Cu$_{2}$HgGeSe$_{2}$Te$_{2}$ [P1] was studied in r2SCAN, where its formation enthalpy equals -0.21 eV atom⁻¹. Within PBEsol, ZnRhF$_{6}$ [R$\bar{3}$] is found to have an a-axis length of 5.003 angstrom, a lattice parameter c of 13.61 angstrom, a density of 4.765 g/cm3 and an average nearest-neighbor distance of 1.933 angstrom. Within r2SCAN, PtP$_{2}$ (platinum diphosphide) [Pa$\bar{3}$] (lattice parameters set to PtAs$_{2}$ values) is found to have an average nearest-neighbor distance of 2.343 angstrom and a mean bond length between the P site and its 4 nearest neighbours of 2.458 angstrom. Heusler TiRu$_{2}$Al was studied in HISS, where its volume per atom equals 13.6 A^3/atom. CdSnGeO5 [C2/c] was studied in r2SCAN, where its volume per atom equals 12.8 A^3/atom. Within MS-B86bl, FeCo$_{7}$ [Fm$\bar{3}$m] is found to have an electronic density of states near the Fermi level (within about 0.2 eV) of 0.536 states/eV per atom, a spin polarization P close to the Fermi level of -54.20 % and a max. atomic spin moment m$_{s}$ of 2.814 μ_B. Si2H7NS [Cc] was studied in r2SCAN+rVV10, where its calculated band gap equals 3.26 eV. Within mBEEF, Ni$_{2}$GaSnAl [Cm] (remark: doubtful: it includes the strain energy of another functional's geometry) is found to have a relative energy vs. P2/m ordering of -13.79 meV per atom. antiperovskite Ti$_{3}$AlN (under biaxial strain of +3% in the (111) plane, other dimensions fixed) was studied in r2SCAN, where its average nearest-neighbor distance equals 2.268 angstrom, its shortest N–neighbor distance in the first coordination shell equals 2.100 angstrom and its maximum first-shell bond length around nitrogen equals 2.100 angstrom. Within PBEsol, PbSnTe$_{2}$ [Pmm2] is found to have a formation enthalpy of -0.32 eV atom⁻¹. MgMoN$_{2}$ [R$\bar{3}$m] (lattice parameters set to MgTiN$_{2}$ values) was studied in PBEsol, where its electronic density of states near the Fermi level (within about 0.2 eV) equals 0.331 states/eV per atom, its mean Fermi velocity ⟨v$_{F}$⟩ equals 3.927 10⁵ m/s, its Hill shear modulus equals 154.8 GPa, its Hill-averaged Young's modulus equals 384.9 GPa, its second-order elastic constant C$_{11}$ equals 458.9 GPa and its second-order elastic constant C$_{12}$ equals 108.9 GPa. XeBr$_{2}$ (xenon dibromide) [I4/mmm] was studied in SevenNet-0+D3(BJ) (machine-learned potential) (remark: doubtful: it relaxed to a cell whose proportions differ from the given one's by over 8%; without LO-TO splitting), where its highest Γ-point phonon frequency equals 351 cm-1. Pt$_{3}$AuGa$_{4}$ [P4/mmm] was studied in PBEsol, where its volume per atom equals 15.2 A^3/atom. ZrTaNb$_{6}$ [Amm2] was studied in MACE-MPA-0 (machine-learned potential) (remark: without LO-TO splitting), where its highest Γ-point phonon frequency equals 190 cm-1. Within HSE06, PbFeC2O6 [R-3m] is found to have a max. atomic spin moment m$_{s}$ of 3.700 μ_B. Within PBEsol, Cu4InGaAl2S8 [Amm2] (+2% uniaxial strain along [100], other dimensions held) is found to have a conduction-band effective mass of 0.15 m_e. Within HSE06, ZrTeSe [P1] (P1 site ordering, fraction of unlike pairs = 67%) is found to have an electronic density of states near the Fermi level (within about 0.4 eV) of 0.237 states/eV per atom. Within PET-OMAD-S (machine-learned potential), Ca$_{2}$LuWO$_{6}$ [C2/m] (remark: without LO-TO splitting) is found to have a highest Γ-point phonon frequency of 752 cm-1. Within PBEsol, Fe$_{14}$AlGe [Cmmm] (remark: without LO-TO splitting) is found to have a highest Γ-point phonon frequency of 406 cm-1. Within HSE06, K$_{2}$LaReN$_{4}$ [I$\bar{4}$] (remark: doubtful: it relaxed to a cell whose proportions differ from the given one's by over 8%) is found to have a calculated lowest direct band-gap energy E$_{dir}$ of 3.154 eV and a directionally averaged hole effective mass (harmonic mean) of 2.319 m_e. Within optB86b-vdW, Al$_{2}$Ge$_{3}$ [Fmmm] is found to have a volume per atom of 18.2 A^3/atom. Ga$_{4}$Al$_{2}$As$_{3}$Sb$_{3}$ [P3m1] was studied in B3LYP, where its calculated lowest direct band-gap energy E$_{dir}$ equals 0.661 eV. Within PBEsol, CaRhFeGe$_{2}$ [I$\bar{4}$m2] is found to have a net magnetic moment μ of 0.11 μ_B/atom. Mo$_{2}$Re$_{2}$S$_{7}$Se [P3m1] was studied in HSE06+D3(BJ), where its calculated band gap equals 0.00 eV. WCo$_{2}$Al [Fm$\bar{3}$m] (lattice parameters set to TaCo$_{2}$Al values) was studied in PBEsol+SOC, where its net magnetic moment μ equals 0.48 μ_B/atom. Within LDA (VWN), W$_{2}$Ir$_{3}$Co$_{3}$ [P$\bar{6}$m2] is found to have a net magnetic moment μ of 0.14 μ_B/atom. In experiments on unstrained PbS (rocksalt, Fm-3m), the smallest direct gap is 0.41 eV (300 K, direct). Within r2SCAN-L, PbS (lead sulfide) [P6$_{3}$mc] (+2% (0001) biaxial strain) is found to have a calculated lowest direct band-gap energy E$_{dir}$ of 0.486 eV. Within r2SCAN, Al2HfVN4 [R3m] is found to have an electronic density of states near the Fermi level (within about 0.2 eV) of 0.212 states/eV per atom. RuAl$_{2}$B$_{2}$ [P4/mbm] was studied in SevenNet-0 (machine-learned potential), where its incompressibility equals 220 GPa. Within PBEsol, Ca2Ni3Ga [R-3m] is found to have a softest optical mode frequency at q = 0 (negative if unstable) of 56.43 cm-1. Co$_{2}$AlGe [Fm$\bar{3}$m] was studied in PET-OMat-S (machine-learned potential), where its formation enthalpy equals -0.34 eV atom⁻¹. 1T-palladium diselenide (uniaxial strain ∥ [1$\bar{1}$00]: +1%) was studied in WC, where its electronic density of states near the Fermi level (within about 0.2 eV) equals 0.421 states/eV per atom, its mean Fermi velocity ⟨v$_{F}$⟩ equals 5.735 10⁵ m/s, its strain energy E$_{s}$ equals 0.762 meV per atom and its uniaxial stress σ (positive in tension) equals 0.826 GPa.